DFT results

## O vacancy with added H and F near the interface of orthorhombic Hf0.5Zr0.5O2(100) on amorphous SiO2, 0.7 Å into the orthorhombic Hf0.5Zr0.5O2 from interface 1
hybrid DFT (HSE06) results
remark: one site in one model
net spin moment (charge state -1): 1 μB
largest Hirshfeld spin of one atom, on Zr (charge state -1): 0.48 μB

## hydroxylated (001) surface of monoclinic HfO2 with 7.6 bridging OH groups per nm², band of the antisymmetric Hf-O stretch of O bonded to three Hf (mixed with the skeletal bend at Hf bonded to Cl and four O; Hf-O stretch of O bonded to two Hf; the 2nd highest in wavenumber of 3 such; one mode per cell) at the reacting site after the step O-H* + (O)2HfCl2* → (O)3HfCl* + HCl (earlier: HfCl4 binds at O-H and loses Cl as HCl, then the grafted group loses Cl as HCl to another O-H; one surface proton had also moved), 1.1 nm² cell
r²SCAN+rVV10 results
remark: not checked against measurements; the product may have lower forms; less sure, as it couples to atoms that were held
infrared intensity (per cell, field normal to the surface): 1.0 km/mol

## antiferrodistortive SrTiO3, Co at the Ti position, net spin 1 μB at charge 0 and 2 μB at charge -1, in a metastable form at charge -1
DFT (r2SCAN) results
remark: the spin is unsure; a lower electronic state was found; the carrier changes its orbital on the way; depends on the cell's size; may include a distortion of the host itself; such barriers missed their lab check, and real ones can be far lower
Marcus capture barrier (electron capture at charge 0): 0.01 eV
classical capture barrier from the configuration-coordinate curves (hole capture at charge -1): 0.02 eV
Marcus capture barrier (hole capture at charge -1): 0.01 eV

## m-ZrO2, Co at the Zr position, charge -2, spin 3/2, about C1 symmetry, nucleus: Zr with 7 O at 1.97 to 2.34 Å, 3.85 Å from the atom with the most spin
r²SCAN on HSE06 geometries results
net spin on the atom (in its Voronoi cell): 0.006 electrons

## reaction Sc(acac)3(g) + 1/3 Si3H8(g) → ScSi(s) + 9/4 CH3C(O)CHCCH2(g) + 15/4 CO(g) + 61/12 H2(g), acac: acetylacetonate
ωB97M-V with measured sublimation enthalpies and rev-vdW-DF2's formation energy of the solid results
remark: this method missed its lab check
reaction enthalpy at 298 K: 12.70 eV

## aqueous oxidation of the Si-H bond of SiH-H on an edge of a ten-atom cage cut from silicon and capped with H, as on a (100) face (a cluster model of silicon) by peracetic acid with HF, 3 further explicit waters, etchant at 1 mol/L, its parts already together, one-step oxidation
ωB97M-V/SMD//B3LYP-D4 results
remark: this method missed its lab check
Gibbs energy of the reactant complex relative to the separated reactants (25 °C): 25.6 kJ/mol
Gibbs energy of the transition state relative to the separated reactants (Si-O forms, H-O forms, Si-H breaks, O-O breaks and 4 H transfers, 25 °C): 132.9 kJ/mol
Gibbs energy of the product complex relative to the separated reactants (25 °C): -394.0 kJ/mol

## fluorine-passivated Si0.5Ge0.5(100)-2×1 surface with a single F bonded to every dimer atom, etch step (*Ge)(*Si)(*SiF)GeF + H(g) → (*Si)(*SiF)GeHF + *Ge• (H• breaking the Ge-Ge back bond), at a site with one Ge that starts bonded to F at 1.75, Si at 2.40, Si at 2.47 and Ge at 2.43 Å, whose 2.43 Å bond breaks, 1.22 nm² cell
r²SCAN+rVV10 results
remark: not checked against measurements; one random arrangement of the alloy
reaction energy (from the separated reactants to the product): -1.11 eV
reaction energy (from the separated reactants to the product, at the best site found): -1.25 eV

## AlAs (001) (clean, c(4x4) beta reconstruction), reaction H2(g) → H* + H* (dissociative adsorption) at the two atoms of one dimer (bare As and bare As), the dimer is the middle one of its block, 1.28 nm² cell
rev-vdW-DF2//r²SCAN+rVV10 results
remark: r2SCAN+rVV10 missed its lab check on barriers
activation barrier (from the adsorbed state): 2.07 eV
transition-state energy (relative to the separated reactants): 2.04 eV

## As on Si at the coincident-site interface of tetragonal MoSi2 (110) and bcc Ta (110), substituting on the most open Si site, one solute atom per 1.06 nm², matched at 3:7 surface cells, rotated by 24.7°, Ta strained by 1.4% and -3.1%
DFT (r2SCAN) results
remark: not checked against measurements; an idealized interface, with no sites tried inside the Ta
segregation energy from a substitutional site in bulk MoSi2 (negative if bound): -0.38 eV

## a single Al adatom at a close-packed step of Ag(100)
transition-state theory on RPBE with r²SCAN+rVV10's prefactor results
remark: the same calculation in r2SCAN+rVV10 missed its lab check on barriers; the prefactor is assumed, and may be tenfold off; only a scale, as the barrier is under 3 kT
rate per path of descending the step by exchange (400 °C): 5.6e+11 s⁻¹

## α-Al2O3(0001), hydroxylated, 15.3 bridging OH groups/nm², reaction O-H* + (O)2AlMe* → (O)3Al* + CH4 (later ligand exchange; following O-H* + AlMe3 → O-AlMe2* + CH4 and then O-H* + O-AlMe2* → (O)2AlMe* + CH4; the grafted Al is bonded to two O and one OH of the surface), 1.37 nm² cell
transition-state theory on rev-vdW-DF2//r²SCAN+rVV10 results
remark: r2SCAN+rVV10 missed its lab check on barriers
log10 of the rate constant of crossing the barrier in s⁻¹ (100 °C): 0.6
log10 of the rate constant of crossing the barrier in s⁻¹ (200 °C): 3.3
log10 of the rate constant of crossing the barrier in s⁻¹ (300 °C): 5.0
log10 of the rate constant of crossing the barrier in s⁻¹ (400 °C): 6.2

## hydroxyl-terminated bixbyite In2O3(111) with 3.4 bridging OH groups per square nanometer, surface In atom (bonded to 5 O, and to O of the adsorbate; 1.4 Å below the adsorbate-free surface's top heavy atom; one of 2 alike) beside the adsorbed product of the step OH* + AcOH → OAc* + H2O, coverage 0.56 per nm²
r²SCAN+rVV10 results
remark: the product may have lower forms
shortest bond length In-O: 2.12 Å
longest bond length In-O: 2.32 Å
bond length In-O (to the adsorbate): 2.20 Å

## RuSi (Pm-3m), dissolved Pt, rich limits set by the pure elements or spontaneous vacancies, ignoring other compounds
RPBE on r²SCAN geometries results
remark: the same calculation in r2SCAN missed its lab check; this route is in doubt
equilibrium activation energy of diffusion by Si vacancies, from its most stable site (Ru-rich): 3.57 eV
equilibrium activation energy of diffusion by Si vacancies, from its most stable site (Si-rich): 4.98 eV

## SiCl4 adsorbed on Si-terminated PtSi(011) (axes b < a < c) precovered with 3.8 CH2CHCH2 per nm², 1.58 nm² cell
r²SCAN+rVV10//rev-vdW-DF2 results
remark: the same calculation in rev-vdW-DF2 missed its lab check on clean surfaces
adsorption energy (negative if bound): -0.53 eV
change in adsorption energy from the clean surface (positive if weaker): -0.09 eV

## HfZrO4 (Pc), Ta at the Hf position paired with an interstitial H atom, net spin 1 μB at charge -1 and 0 μB at charge -2, in a metastable form at charge -2
HISS results
mass-weighted displacement ΔQ between the charge states (-1/-2): 5.26 amu^½ Å
largest displacement of an atom between the charge states (-1/-2): 0.25 Å

## amorphous indium gallium oxide with an atomic In:Ga ratio of 1:1, Ga atom (bonded to 4 O; 3.31 Å from the defect) at interstitial H (charge -1; as H on metal; nearest metals Ga at 1.8 Å, In at 2.1 Å, In at 2.3 Å, In at 3.0 Å and Ga at 3.3 Å)
DFT (r2SCAN) results
remark: such values missed their lab check; a learned potential made the glass; usually not the lowest form at this charge
quadrupole coupling C_Q of ⁷¹Ga: 18.0 MHz
field-gradient asymmetry η: 0.75

## V_O defect in the vicinity of the interface between a-Al2O3 and the (11-20) surface of ZnO, 5.3 Å into the amorphous Al2O3 from interface 1, total charge +2, reaction: H in the O vacancy + H on a nearby anion → the vacancy + H2
DFT (r2SCAN) results
remark: one path at one site in one model; not checked against measurements
reverse barrier: 0.84 eV

## 4H-SiC, S at the C position paired with a Si monovacancy, 4H polytype, charge 0, spin 1, on the hexagonal site of C and the hexagonal site of Si, about Cs symmetry, nucleus: Si with 4 C at 1.83 to 1.91 Å, 1.83 Å from the atom with the most spin, mean of 2 alike, the higher in isotropic coupling's size of 2 such
DD-PBE0 on HSE06 geometries results
net spin on the atom (in its Voronoi cell): 0.011 electrons

## zinc-blende GaAs (F-43m), Se at the As position paired with an As monovacancy, net spin 1 μB at charge -1 and 0 μB at charge -2, in a metastable form at charge -1
HISS results
remark: one charge is never the lowest (negative U); the same atoms are lower as another defect; it has rearranged away from the named sites; this method missed its lab check
transition level above valence band (-1/-2): 0.69 eV
transition level below conduction band (-1/-2): 1.02 eV

## P diffusion along the coincidence interface of Mo(110) with Ti-terminated TiN(111), matched at 14:13 surface cells, rotated by 0.8°, TiN strained by 0.2% and -2.7%
DFT (PBEsol) results
remark: the same calculation in r2SCAN missed its lab check; an idealized interface
activation energy including any defect formation (along [-111]): 3.55 eV
activation energy including any defect formation (along [1-12]): 3.55 eV
activation energy in the easiest direction minus the bulk's: -0.36 eV
activation energy in the easiest direction minus the bulk's, plus the segregation energy: -1.13 eV

## nonpolar Pbcn phase of ZrO2 with 6.25% cation-site Sc and 3.12% anion-site Cl substitution, stress-free, one quasi-random Zr30Sc2O62Cl2 cell
HSE06 on r²SCAN+rVV10 geometries results
remark: not checked against measurements
calculated band gap (counting any defect levels): 5.84 eV

## atomic Ru adsorbed on Ru(0001) precovered with 3.9 CO per nm², 1.02 nm² cell
rev-vdW-DF2 results
remark: this method missed its lab check on clean surfaces
formation energy (against Ru(s)): 1.47 eV
change in adsorption energy from the clean surface (positive if weaker): 0.13 eV

## gaseous Sc(SMe)3, name: tris(methanethiolato)scandium
PBE0-D3(BJ)//ωB97X-D3(BJ) results
remark: not checked against measurements
vertical ionization energy: 8.47 eV
adiabatic ionization energy (the cation is rearranged): 7.88 eV
vertical electron affinity: 0.80 eV
adiabatic electron affinity: 1.14 eV
anion vertical detachment energy: 1.27 eV

## ZrSi2 (Cmcm), Re migration by the vacancy mechanism, on Zr's site, paired with a vacancy of Zr, axes c < a < b
DFT (r2SCAN) results
remark: this method missed its lab check; an upper bound
activation energy of diffusion at a fixed vacancy concentration: 3.59 eV